When alpha-quartz SiO2 (P3221) is calculated with non-SCC DFTB (tight binding), the relative energy E_rel (reference: C2 structure) is -26.71 meV atom⁻¹.

We ran SevenNet-0 (machine-learned potential) on BAlN2 (P3m1, No. 156) and found that its relative energy E_rel (reference: C2 structure) is 122.0 meV atom⁻¹.